Computed values

Within DFT (PBE), Tl2PtHfS4 [I4/mcm, #140] is found to have a cell volume per atom of 26 Å³ per atom.
Within HSE06 hybrid DFT, KHfTiN3 [Cmcm, #63] is found to have a calculated energy band gap of 2.1 eV.
NbBO4 [I41/amd, #141] was studied in r2SCAN meta-GGA, where its optical permittivity ε_opt equals 5.47, its lowest optical phonon frequency ω_opt(Γ) equals 150 cm-1 and its highest zone-centre vibrational frequency including the LO shift equals 1143 cm-1.
KCdSb [P213, #198] was studied in r2SCAN meta-GGA, where its cell volume per atom equals 37 Å³ per atom.
TcRu2Si2 [I4mm, #107] was studied in r2SCAN meta-GGA, where its ω_log (r2SCAN) equals 20.0 meV, its intrinsic London penetration depth equals 53 nm, its ξ_clean (r²SCAN) equals 80 nm, its r2SCAN superconducting gap anisotropy on the Fermi surface equals 85 % and its λ⟨ω²⟩ (r2SCAN) equals 340 meV².
Within r2SCAN meta-GGA, Nb2V3Ga [R-3m, #166] is found to have a v_F of 2.29 10⁵ m/s.
YCuGe2 [Cmcm] was studied in r2SCAN meta-GGA, where its ΔH_f equals -0.6 eV per atom.
BiSI [P3m1, #156] was studied in r2SCAN+D4, where its closest approach in energy of the top valence band to the next lower band around the VBM equals 0.34 eV, its smallest principal effective mass of holes equals 0.89 mₑ, its largest principal effective mass of holes equals 1.86 mₑ, its separation ΔE between the top valence band and the next lower band at the hole band edge equals 0.50 eV and its electron effective mass averaged in the layer plane equals 1.28 mₑ.